formula	case	functional	remark	result
isolated neutral Mg–P atom pair	lowest electronic state found, spin-unrestricted	scalar-relativistic r2SCAN	-	spin-squared expectation value ⟨S²⟩ at 1.5 Å 0.76; spin-squared expectation value ⟨S²⟩ at 1.6 Å 0.83; spin-squared expectation value ⟨S²⟩ at 1.8 Å 0.84; spin-squared expectation value ⟨S²⟩ at 2 Å 0.88; spin-squared expectation value ⟨S²⟩ at 2.2 Å 0.95
CH3CH2OH* + F* → CH3CH2O* + HF* on Ru(0001)	-	RPBE//rev-vdW-DF2	a lower minimum lies just before the saddle	ΔE‡ from the separately adsorbed reactants 0.15 eV